At the vdW-DF3-opt2 level, Be3O2S (Cmc2_1) shows a ΔH_mix relative to BeO (P63mc) and BeS (P63mc) of 198.2 meV per atom.